First-principles data

| formula | space group | system | method | remark | result |
|---|---|---|---|---|---|
| HfFePb2O6 | Fm-3m | - | TM | doubtful: it includes the strain energy of another functional's geometry | heat of formation -1.94 eV atom⁻¹ |
| SnSiFe6Ge4 | #191 | - | MACE-MPA-0 (machine-learned potential) | without LO-TO splitting | highest Γ-point phonon frequency 339 cm⁻¹ |
| Co2Ag3Cu3 | Amm2 | - | HSE06 hybrid DFT | - | density of states N(E) averaged over approximately E_F ± 0.2 eV 0.202 states/eV per atom; spin polarization near the Fermi level 4.35 %; maximum spin magnetic moment on a single atom 2.242 μB |
| Ti3Ru4Ni2Al3 | #156 | - | HSE06 hybrid DFT | doubtful: it includes the strain energy of another functional's geometry | energy relative to the P-3m1 ordering with 67% unlike pairs 5.628 meV per atom |
| InAl4As4Sb | #119 | - | MACE-MPA-0 (machine-learned potential) | - | V/N 25.7 Å³/atom |
| SrCaLa4O8 | #38 | - | SevenNet-l3i5 (machine-learned potential) | - | heat of formation -3.17 eV atom⁻¹ |
| ZrRuMnAl | F-43m | -1.6% uniaxial strain along [001] | PBEsol+DMFT | - | largest long-lived d-shell local moment in the paramagnetic state 2.203 μB; largest instantaneous d-shell magnetic moment 2.718 μB |
| Ca3Ni8Cd | #160 | P = 5 GPa | r2SCAN meta-GGA | - | a-axis length 4.904 angstrom; c-axis length 24.17 angstrom; density 6.950 g/cm³; avg. NN distance r_NN 2.573 angstrom; average Cd-site bond length (16 nearest neighbors) 2.892 angstrom |